{"formula": "Mg2HfGe3O10", "sg": "Cm, monoclinic", "xc": "PBEsol", "average electron effective mass [m_e]": 0.39}
{"formula": "ordered Mg0.25Zn0.75Se", "sg": "P3m1, trigonal", "xc": "PBEsol", "average electron effective mass [m_e]": 0.11}
{"formula": "InSeF", "sg": "C2/m, monoclinic", "xc": "rVV10", "average electron effective mass [m_e]": 0.20}
{"formula": "ordered Cd0.25Hg0.375Zn0.375S", "sg": "P3m1, trigonal", "xc": "r2SCAN", "average electron effective mass [m_e]": 0.12}
{"formula": "YAsO3", "sg": "R3m, rhombohedral", "xc": "SCAN", "average electron effective mass [m_e]": 0.89}
{"formula": "Ag2GaBSe4", "sg": "I-4", "xc": "r2SCAN", "average electron effective mass [m_e]": 0.13}
{"formula": "BiSbTe3", "sg": "P2/m, monoclinic", "xc": "r2SCAN+D4", "average electron effective mass [m_e]": 0.12}
{"formula": "ordered Sr0.5Ca0.5SnO3", "sg": "Amm2, orthorhombic", "xc": "r2SCAN", "average electron effective mass [m_e]": 0.34}
{"formula": "ordered AuIn0.5Al0.5SSe", "sg": "P1, triclinic", "xc": "r2SCAN", "average electron effective mass [m_e]": 0.68}
{"formula": "Mg2SiSeS3", "sg": "P1, triclinic", "xc": "r2SCAN", "average electron effective mass [m_e]": 0.46}
{"formula": "ordered RbIn0.5Ga0.5H2", "sg": "Amm2, orthorhombic", "xc": "PBEsol", "average electron effective mass [m_e]": 0.12}
{"formula": "B4AsP3", "sg": "P-43m, cubic", "xc": "r2SCAN", "average electron effective mass [m_e]": 0.31}
{"formula": "Sr3CaS3O", "sg": "Amm2, orthorhombic", "xc": "r2SCAN", "average electron effective mass [m_e]": 0.55}
{"formula": "KScS2", "sg": "P-3m1", "xc": "mBJ", "average electron effective mass [m_e]": 1.02}
{"formula": "Cs2P2SO5", "sg": "Imm2, orthorhombic", "xc": "r2SCAN", "average electron effective mass [m_e]": 0.86}
{"formula": "SnSi5C6", "sg": "Pmm2", "xc": "HISS", "average electron effective mass [m_e]": 0.28}
{"formula": "BeCuAgSiS4", "sg": "I-4, tetragonal", "xc": "r2SCAN", "average electron effective mass [m_e]": 0.31}
{"formula": "Zr3As2O3", "sg": "Cmcm, orthorhombic", "xc": "r2SCAN", "average electron effective mass [m_e]": 0.85}
{"formula": "Sn2Ge2Se3Te", "sg": "Pm", "xc": "TASK", "remark": "doubtful", "average electron effective mass [m_e]": 0.41}
{"formula": "Na2AgF3", "sg": "Immm, orthorhombic", "xc": "rMGGAC", "average electron effective mass [m_e]": 0.57}
{"formula": "Ba2MgO3", "sg": "P-3m1, trigonal", "xc": "PBEsol+D3(BJ)", "average electron effective mass [m_e]": 0.52}
{"formula": "ordered Mg0.25Cd0.75Se0.25Te0.25S0.5", "sg": "Amm2, orthorhombic", "xc": "PBEsol", "average electron effective mass [m_e]": 0.10}
{"formula": "ordered Cd0.2Zn0.8Se0.6Te0.4", "sg": "R3m, rhombohedral", "xc": "HISS", "average electron effective mass [m_e]": 0.14}
{"formula": "Pb2Sn3HgS6", "sg": "Cm", "xc": "r2SCAN", "average electron effective mass [m_e]": 0.25}